Simulation summary

We ran r2SCAN with HSE06 band edges on an interstitial H atom in Ag2InGaO4 (P-3m1, no. 164) and found that its transition level ε(0/+1) measured from the VBM is 1.70 eV and its transition level ε(0/+1) measured down from the CBM is 0.05 eV.
We ran r2SCAN+rVV10 with HSE06 band edges on an In monovacancy in ordered InAs0.5P0.5 (I-42d, no. 122) (under the most favorable growth conditions for the defect) (remark: further charges may be stable) and found that its ΔH_f (E_F = E_VBM + E_g/2) is 2.62 eV.
We ran r2SCAN+rVV10 with HSE06 band edges on Mg vacancy in Mg3ZnSe4 (P-43m) (in the growth that favours it most) (remark: further charges may be stable) and found that its ΔH_f (E_F = E_VBM + E_g/2) is 1.68 eV.
We ran r2SCAN+rVV10 on the (103) Eu3Bi2S4F4 surface (I4/mmm, no. 139) (outermost layer S (out of SF), subsurface Bi, F (out of SF) and Eu) and found that its γ_surf is 0.61 J/m².
We ran HSE06 on the Zr-C pair (Zr_In–C_O) in bixbyite In2O3 (Ia-3, no. 206) (remark: the host may rearrange around C_O–Zr_In(+5); C_O–Zr_In(+5) may not be converged; C_O–Zr_In(+2) has rearranged away from the named sites) and found that its transition level ε(+2/+5) measured from the VBM is 1.96 eV and its transition level ε(+2/+5) measured down from the CBM is 0.64 eV.
We ran r2SCAN with HSE06 band edges on Si on the B site in CaB2C2 (I4/mcm, no. 140) and found that its transition level ε(0/+1) measured from the VBM is 0.97 eV and its transition level ε(0/+1) measured down from the CBM is 0.03 eV.
When the (10-11) ordered Hf0.5Zr0.5N surface (R-3m, no. 166) (outermost layer N, subsurface Hf) is calculated with r2SCAN, the work function Φ is 3.49 eV.
When the (100) surface of half-Heusler MgPtSb (F-43m) (ending in half a plane of Pt over MgSb) is calculated with r2SCAN, the outward relaxation of surface Pt atoms relative to the slab center is -0.42 angstrom.
We ran r2SCAN with HSE06 band edges on Cl on O's site in Lu3Al5O12 (Ia-3d) (in the growth that favours it most) and found that its energy of formation for net charge +1 with the electron chemical potential at the VBM is -1.51 eV and its energy of formation for net charge -1 with the electron chemical potential at the VBM is 10.59 eV.
When Sr(OH)Cl·4H2O (P-1, no. 2) is calculated with r2SCAN+rVV10, the monolayer electron affinity χ is 2.02 eV, the vertical distance between the top and bottom atoms of a layer is 6.44 angstrom, the bulk interlayer spacing is 7.18 angstrom and the shortest interlayer contact is 2.17 angstrom.
When Ta on the La site in orthorhombic LaTaO4 is calculated with r2SCAN with HSE06 band edges (remark: The perfect crystal gains by a distortion that a defect or a carrier set off in another calculation, so it is probably unstable at 0 K, and these numbers are for the undistorted form), the no-phonon line energy for hole trapping by the defect in charge state +1 is 4.34 eV, the reorganization energy for hole capture by the q = +1 defect is 0.87 eV, the average phonon energy for hole capture in charge state +1 is 74 meV, the Huang–Rhys factor S (lower bound, hole capture, q = +1) is 11.7, the classical hole capture barrier from the configuration coordinate diagram (initial charge +1) is 3.46 eV and the peak emission energy E_em for hole capture at charge +1 (if radiative) is 3.47 eV.
When the (110) half-Heusler TiCoAs surface (outermost layer TiCoAs, subsurface TiCoAs) is calculated with r2SCAN, the γ_surf is 2.20 J/m².
We ran HSE06 on the vacancy-Sn pair (V_Ga–Sn_Ga) in GaN and found that its association energy (positive means attraction) for p-type limit, E_F = E_v is -0.39 eV, its association energy (positive means attraction) for E_F = E_v + E_g/2 is 0.94 eV, its association energy (positive means attraction) for n-type limit, E_F = E_c is 1.47 eV and its association energy (positive means attraction) for neutral defects is 2.65 eV.
We ran HSE06 on the Ta-Sr pair (Ta_Hf–Sr_Hf) in HfO2 (Pca21, no. 29) and found that its M_tot (q = -1) is 0 Bohr magnetons and its M_tot (q = -2) is 1 Bohr magnetons.
We ran r2SCAN on the (100) RuPdAl2 surface (P4/mmm, no. 123) (outermost layer RuPd, subsurface 2 Al) and found that its work function Φ is 4.29 eV.
When vanadium on the Sn site in Ag2MgSnS4 (P-42m, no. 111) is calculated with HSE06, the transition level ε(0/+1) measured from the VBM is 0.17 eV, the transition level ε(0/+1) measured down from the CBM is 1.42 eV, the transition level ε(-1/0) measured from the VBM is 0.99 eV and the transition level ε(-1/0) measured down from the CBM is 0.60 eV.